Calculated properties

We ran r2SCAN+rVV10 on Ru on W's site in 2H-WS2 (P63/mmc) and found that its shortest Ru–S bond length, q = 0 is 2.32 Å and its off-centre displacement of the Ru atom at charge 0 is 0.27 Å.
We ran DD-RSH-CAM on interstitial Ru in wurtzite CdS (P63mc) and found that its shortest Ru–S bond length, q = +3 is 2.48 Å, its shortest Ru–S bond length, q = +2 is 2.56 Å, its shortest Ru–S bond length, q = +1 is 2.72 Å and its shortest Ru–S bond length, q = 0 is 2.44 Å.
We ran DD-RSH-CAM on Ru incorporated on the Mo sublattice (Ru$_\text{Mo}$) in molybdenite (molybdenum disulfide) (P6$_{3}$/mmc) and found that its shortest Ru–S bond length, q = 0 is 2.30 Å, its off-centre displacement of the Ru atom at charge 0 is 0.27 Å, its shortest Ru–S bond length, q = -1 is 2.31 Å and its off-centre displacement of the Ru atom at charge -1 is 0.28 Å.